Simulation summary

With r²SCAN+rVV10 with HSE06 band edges, we obtain for P42/nmc HfO2(101) on P42/nmc ZrO2(101) a VBM of HfO2 relative to ZrO2 of 0.0764 eV and a CBM of HfO2 relative to ZrO2 of 0.688 eV. With r²SCAN+rVV10 with HSE06 band edges, we obtain for SrTe(100) [Fm-3m]/GaBO3(10-11) [R-3c], lattice match 2 a VBM of SrTe relative to GaBO3 of 3.67 eV and a CBM of SrTe relative to GaBO3 of -0.445 eV. With r²SCAN+rVV10, we obtain for R-3m Bi2Te2Se(0001) on P4mm PbTiO3(100) a work of separation of 0.390 J m⁻², a shortest interatomic distance across the interface of 3.23 angstrom and an interface dipole Δ of -0.445 eV. Calculations on Fm-3m AgCl(110) on Pnma LaCrO3(100) with r²SCAN+rVV10 yield a work of separation of 1.34 J m⁻², a shortest interatomic distance across the interface of 2.12 angstrom and an interface dipole Δ of -0.234 eV.